Simulation summary

* BaSn3O4 (space group Cm), at 2 GPa: r2SCAN+rVV10 CBM effective mass 0.58 m_0
* ScInN2 (space group C2/m): LDA volume 12 Å3/atom